{"formula": "FeCoNi", "sg": "Imm2", "case": "(010) face, thickness t = 3.5 Å", "xc": "DFT (LDA)", "mean nearest-neighbour distance [Å]": 2.351, "film thickness measured between the outermost atomic centers [Å]": 1.638, "shortest interatomic contact [Å]": 2.348}
{"formula": "delafossite PdCoO2", "sg": "R-3m", "case": "(10-10) surface, 4.1 Å film", "xc": "DFT-PBE", "mean nearest-neighbour distance [Å]": 1.867, "film thickness measured between the outermost atomic centers [Å]": 3.644, "shortest interatomic contact [Å]": 1.798}
{"formula": "cubic YSn3", "case": "(111) face, thickness t = 5.4 Å", "xc": "DFT-PBEsol", "mean nearest-neighbour distance [Å]": 3.248, "film thickness measured between the outermost atomic centers [Å]": 2.737, "shortest interatomic contact [Å]": 3.248}
{"formula": "TiPtSi2", "case": "(010) film, roughly 9 angstroms thick, using the ordered phase's crystallographic axes, outermost silicon atoms replaced by germanium", "xc": "DFT-PBE", "mean nearest-neighbour distance [Å]": 2.436, "geometric thickness (center to center of the outermost atoms) [Å]": 9.267, "minimum distance d_min from a substitution site to any atom in the rest of the slab [Å]": 2.620}
{"formula": "TaWCO", "sg": "P3m1", "case": "(11-20) face, thickness t = 9.1 Å", "xc": "DFT-PBE", "mean nearest-neighbour distance [Å]": 1.984, "film thickness measured between the outermost atomic centers [Å]": 9.099, "shortest interatomic contact [Å]": 1.879}
{"formula": "SnMgO2", "sg": "Aem2", "case": "sheet, 1 layer", "xc": "rev-vdW-DF2", "mean nearest-neighbour distance [Å]": 2.066, "geometric thickness (center to center of the outermost atoms) [Å]": 7.051, "cell parameter a [Å]": 4.534, "lattice constant b [Å]": 4.536}
{"formula": "monoclinic Ga2O3", "case": "(100) face, thickness t = 17.9 Å", "xc": "DFT-PBEsol", "mean nearest-neighbour distance [Å]": 1.869, "film thickness measured between the outermost atomic centers [Å]": 16.07, "shortest interatomic contact [Å]": 1.831}
{"formula": "MoRu", "sg": "P-6m2", "case": "(11-20) face, thickness t = 8.2 Å", "xc": "DFT-PBEsol", "mean nearest-neighbour distance [Å]": 2.567, "film thickness measured between the outermost atomic centers [Å]": 6.594, "shortest interatomic contact [Å]": 2.530}
{"formula": "Na2PtO2", "sg": "Immm", "case": "(010) face, thickness t = 4.6 Å", "xc": "DFT-PBE", "mean nearest-neighbour distance [Å]": 2.142, "film thickness measured between the outermost atomic centers [Å]": 2.360, "shortest interatomic contact [Å]": 2.061}
{"formula": "PtSeTe", "sg": "P-3m1", "case": "(10-10) face, thickness t = 10.2 Å", "xc": "DFT-PBEsol", "mean nearest-neighbour distance [Å]": 2.562, "film thickness measured between the outermost atomic centers [Å]": 8.899, "shortest interatomic contact [Å]": 2.493}
{"formula": "Hf2Zr2Te4SSe3", "case": "sheet", "xc": "DFT-PBEsol", "mean nearest-neighbour distance [Å]": 2.692, "geometric thickness (center to center of the outermost atoms) [Å]": 3.800, "cell parameter a [Å]": 3.750, "lattice constant b [Å]": 13.12, "average distance from S to its 3 nearest neighbors [Å]": 2.533, "average distance from Te to its 3 nearest neighbors [Å]": 2.873}
{"formula": "MnPtS4", "sg": "P2/m", "case": "sheet, 2 monolayers", "xc": "rev-vdW-DF2", "mean nearest-neighbour distance [Å]": 2.351, "geometric thickness (center to center of the outermost atoms) [Å]": 7.937, "mean interlayer d-spacing [Å]": 5.335}
{"formula": "HfZr2N3", "sg": "Immm", "case": "(010) surface, 9.1 Å film", "xc": "DFT-PBEsol", "mean nearest-neighbour distance [Å]": 2.189, "film thickness measured between the outermost atomic centers [Å]": 6.903, "shortest interatomic contact [Å]": 2.108}
{"formula": "K4PtNi", "sg": "R-3m", "case": "(11-20) face, thickness t = 8.0 Å", "xc": "DFT-PBEsol", "mean nearest-neighbour distance [Å]": 3.154, "film thickness measured between the outermost atomic centers [Å]": 5.542, "shortest interatomic contact [Å]": 3.108}
{"formula": "B2 IrAl", "sg": "Pm-3m", "case": "(110) surface, 4.2 Å film", "xc": "DFT (LDA)", "mean nearest-neighbour distance [Å]": 2.573, "film thickness measured between the outermost atomic centers [Å]": 2.212, "shortest interatomic contact [Å]": 2.573}
{"formula": "TiO2", "sg": "Pnma", "case": "(001) face, thickness t = 18.0 Å", "xc": "DFT-PBEsol", "mean nearest-neighbour distance [Å]": 1.830, "film thickness measured between the outermost atomic centers [Å]": 16.77, "shortest interatomic contact [Å]": 1.770}
{"formula": "corundum-type In2O3", "case": "(0001) face, thickness t = 7.3 Å", "xc": "DFT (r2SCAN)", "mean nearest-neighbour distance [Å]": 2.067, "film thickness measured between the outermost atomic centers [Å]": 4.948, "shortest interatomic contact [Å]": 1.990}
{"formula": "PdNiSi2", "sg": "Pmc2_1", "case": "(010) face, thickness t = 17.8 Å", "xc": "DFT-PBE", "mean nearest-neighbour distance [Å]": 2.348, "film thickness measured between the outermost atomic centers [Å]": 16.59, "shortest interatomic contact [Å]": 2.309}
{"formula": "InN", "case": "(110) film, ~11 Å thick, outermost In replaced by Ga", "xc": "DFT-PBEsol", "mean nearest-neighbour distance [Å]": 2.034, "geometric thickness (center to center of the outermost atoms) [Å]": 8.425, "minimum distance d_min from a substitution site to any atom in the rest of the slab [Å]": 1.924}
{"formula": "ScSbSe2Te", "sg": "R3m", "case": "sheet, 3 layers", "xc": "PBE+D3(BJ)", "mean nearest-neighbour distance [Å]": 2.798, "geometric thickness (center to center of the outermost atoms) [Å]": 25.98, "mean interlayer d-spacing [Å]": 9.598}
{"formula": "Ga4Te2SeS", "sg": "Cm", "case": "sheet, 2 monolayers", "xc": "PBE+D3(BJ)", "mean nearest-neighbour distance [Å]": 2.481, "geometric thickness (center to center of the outermost atoms) [Å]": 13.37, "mean interlayer d-spacing [Å]": 8.160}
{"formula": "L21 MnNi2Al", "case": "(110) face, thickness t = 8.1 Å", "xc": "DFT-PBEsol", "mean nearest-neighbour distance [Å]": 2.426, "film thickness measured between the outermost atomic centers [Å]": 6.185, "shortest interatomic contact [Å]": 2.368}
{"formula": "α-SnSe", "sg": "Pnma", "case": "sheet, 3 layers", "xc": "rev-vdW-DF2", "mean nearest-neighbour distance [Å]": 2.756, "geometric thickness (center to center of the outermost atoms) [Å]": 14.59, "mean interlayer d-spacing [Å]": 5.835}
{"formula": "Ga4AlSb5", "sg": "R3m", "case": "(11-20) face, thickness t = 8.8 Å", "xc": "DFT-PBE", "mean nearest-neighbour distance [Å]": 2.682, "film thickness measured between the outermost atomic centers [Å]": 7.232, "shortest interatomic contact [Å]": 2.669}
{"formula": "SnPt2S3Se3", "sg": "Cm", "case": "sheet, 1 layer", "xc": "PBE+D3(BJ)", "mean nearest-neighbour distance [Å]": 2.450, "geometric thickness (center to center of the outermost atoms) [Å]": 2.961, "cell parameter a [Å]": 3.660, "lattice constant b [Å]": 18.94}
{"formula": "L10 NiFe", "case": "(110) face, thickness t = 3.6 Å", "xc": "DFT-PBE", "mean nearest-neighbour distance [Å]": 2.431, "film thickness measured between the outermost atomic centers [Å]": 1.718, "shortest interatomic contact [Å]": 2.413}
{"formula": "ε-GaTe", "sg": "P-6m2", "case": "sheet, 2 layers", "xc": "PBE+D3(BJ)", "mean nearest-neighbour distance [Å]": 2.563, "geometric thickness (center to center of the outermost atoms) [Å]": 13.29, "mean interlayer d-spacing [Å]": 8.289}
{"formula": "LiRhAl2", "sg": "Fm-3m", "case": "(110) surface, 8.5 Å film", "xc": "DFT-PBEsol", "mean nearest-neighbour distance [Å]": 2.558, "film thickness measured between the outermost atomic centers [Å]": 8.353, "shortest interatomic contact [Å]": 2.442}
{"formula": "Cs2WCl6", "case": "(110) film, ~7 Å thick, outermost Cl replaced by I", "xc": "DFT-PBEsol", "mean nearest-neighbour distance [Å]": 2.692, "geometric thickness (center to center of the outermost atoms) [Å]": 7.750, "minimum distance d_min from a substitution site to any atom in the rest of the slab [Å]": 2.671}
{"formula": "VWCN", "sg": "R3m", "case": "(11-20) face, thickness t = 9.1 Å", "xc": "DFT-PBE", "mean nearest-neighbour distance [Å]": 1.988, "film thickness measured between the outermost atomic centers [Å]": 7.691, "shortest interatomic contact [Å]": 1.920}
{"formula": "monoclinic Cr3Te4", "case": "(110) face, thickness t = 11.2 Å", "xc": "DFT-PBEsol", "mean nearest-neighbour distance [Å]": 2.651, "film thickness measured between the outermost atomic centers [Å]": 10.09, "shortest interatomic contact [Å]": 2.593}
{"formula": "Sb2SeSTe", "sg": "P2/m", "case": "sheet, number of layers: 1", "xc": "PBE+D3(BJ)", "mean nearest-neighbour distance [Å]": 2.788, "geometric thickness (center to center of the outermost atoms) [Å]": 7.263, "cell parameter a [Å]": 4.038, "lattice constant b [Å]": 6.995}